First-principles data

Task: estimate the DFT (LDA) result for a parallel bilayer of MoSi2N4 midway between AbBcBbA BcCaCcB and AbBcBbA CaAbAaC stacking (sites lettered from the bottom, anions in capitals, doped by two symmetric gates, carriers at 300 K, atoms held fixed) (remark: not checked against measurements).
Answer: electronic free energy relative to AbBcBbA BcCaCcB stacking with 3×10¹³ electrons per cm² 9.74 meV per unit cell

Task: estimate the r²SCAN+rVV10 result for a parallel bilayer of WSi2N4 midway between AbBcBbA BcCaCcB and AbBcBbA CaAbAaC stacking (stacking read from the bottom up, capitals denote anions, electrostatically doped in a symmetric double-gate geometry, carrier temperature 300 K, ions clamped) (remark: not checked against measurements).
Answer: electronic free energy relative to AbBcBbA BcCaCcB stacking with 3×10¹³ electrons per cm² 12.72 meV per unit cell